Formula & Case & Functional & Remark & Result \\
\hline
clean a-InGaZnO4 & band of the symmetric C-H stretch of CH3 bonded to two Zn (one mode per cell) at the reacting site after the step AlMe2* → AlMe* + Me* (earlier: AlMe3 monomer dissociates at its bond to Me), lateral cell size 1.2 nm² & rev-vdW-DF2 & one small patch, and a learned potential made the glass; the product may have lower forms & mean length of the bonds involved in the stretch 1.106 Å \\
fully OH-passivated Si(111) (one group on each first-layer atom) & band of the Si-O stretch of OH bonded to Si (mixed with the bend of OH bonded to Si; motion of the slab's own bonds; 5 modes per cell) at the reacting site after the step O-H* + HfCl4 → O-HfCl3* + HCl, lateral cell size 1.2 nm² & PBEsol & an idealized termination; the product may have lower forms & mean length of the bonds involved in the stretch 1.667 Å \\
a-SiO2 surface at a coverage of 4.1 OH/nm² & band of the Si-O stretch of OH bonded to Si (mixed with the bend of OH bonded to Si; motion of the slab's own bonds; the lower in wavenumber of 2 such; one mode per cell) at the reacting site after the step O-H* + O-Ru(EtCp)* → (O)2Ru* + EtCpH (earlier: Ru(EtCp)(dmpd) binds at O-H and loses dmpd as Hdmpd; dmpd = 2,4-dimethylpentadienyl), lateral cell size 1.5 nm² & r2SCAN+rVV10 & one small patch, and a learned potential made the glass; the product may have lower forms & mean length of the bonds involved in the stretch 1.668 Å; bond-parallel Cartesian force constant k_∥ between the two bonded atoms 20.2 eV/Å²; share of the assigned vibration in the band 46 % \\
β-Si3N4(0001) with 6.0 NH2 and 6.0 NH per nm² & band of the symmetric N-H stretch of weakly hydrogen-bonded NH2 bonded to Si (one mode per cell) at the reacting site before the step N-H* + SiCl4 → N-SiCl3* + HCl, 1.5 nm² cell & rev-vdW-DF2 & - & mean length of the bonds involved in the stretch 1.021 Å \\
hydroxylated (-111)-oriented monoclinic HfO2 surface with 2.3 × 10¹⁴ terminal and 2.3 × 10¹⁴ bridging OH per cm² & band of the antisymmetric C-F stretch of CF bonded to C and two F (the higher in wavenumber of 2 such; one mode per cell) at the reacting site after the step OH* + CF3COOH → O2CCF3* + H2O, lateral cell size 1.3 nm² & PBEsol & the product may have lower forms & mean length of the bonds involved in the stretch 1.335 Å \\